Calculated properties

Compound & Symmetry & Functional & Result & experiment \\
\hline
Li₂CuAlSi₂ & P4̄m2 & r²SCAN & ΔE_f -0.06 eV/atom & - \\
Rb₂LiTlF₆ & Fm3̄m & r²SCAN & frequency of the lowest-lying optical mode 80 cm-1; lowest IR-active phonon frequency 95 cm-1; spectral width with ε′ < 0 between 30 and 330 cm⁻¹ 102 cm-1 & - \\
TiO(SO4) & P4/n & r²SCAN+D4 & ΔE_f -2.23 eV/atom & TiO(SO4) (phase not stated): formation enthalpy -1637 kJ/mol (298 K) \\
HgTaO3 & Amm2 & HSE06 & crystallographic density D_x 11.06 g/cm³; decomposition energy (negative if stable) 307 meV per atom & - \\
Na4Zr3S14 & C2/c & r²SCAN+rVV10 & orientation-averaged dn/dp 63.38 10⁻³ per GPa; maximum acousto-optic figure of merit M_2 for longitudinal waves 131.61 10⁻¹⁵ s³/kg; maximum Brillouin figure of merit n⁷p²/(ρv) 2804 10⁻⁹ m² s/kg & - \\
Li3Sn & Fm-3m & r²SCAN & principal plasma energy ratio ħω_p,mid/ħω_p,max 1 & - \\
Ba₄AcSbTe₄ & I4/mmm & HSE06 & calculated band gap 0.84 eV & - \\
RbLiHfSe₃ & Cmcm & r²SCAN+rVV10 & calculated band gap 1.44 eV & - \\
K2PdCl4 & P4/mmm & r²SCAN+rVV10 & static relative permittivity 4.5 & - \\
Rb₆(TeO₃)TeF₂ & R3m & an independent-particle absorption spectrum (r²SCAN, shifted to HSE06's gap) & refractive-index anisotropy at 589 nm 0.089; refractive index at 589 nm 1.88; calculated absorption onset offset E_onset − E_g 0.07 eV & - \\
Ho₂Yb₇O₁₀ & Cmcm & r²SCAN & ΔE_f -3.34 eV/atom & - \\
Rb₄SnSi₂Te₆ & C2 & r²SCAN & ΔE_f -0.77 eV/atom & - \\